When HfZrC2 (P4/mmm) is calculated with r2SCAN, the surface energy of the most stable facet and termination in the C-rich limit is 1.68 J/m2 and the Φ (lowest-energy face, lowest-energy termination, C-rich limit) is 3.93 eV.

When the Ge3SbTe6 (40-3) surface (P21/m) is calculated with r²SCAN+rVV10, the workfunction is 4.88 eV.

We ran the study of a defect (r²SCAN, against HSE06's band edges) on interstitial H in zircon-type ScPO4 (I41/amd) and found that its formation energy of the defect with the Fermi level at mid-gap, under growth conditions that favour it is 1.64 eV.

We ran r2SCAN on CuMg2GaSe4 (I-4) and found that its modulus of rigidity is 23 GPa and its E is 60 GPa.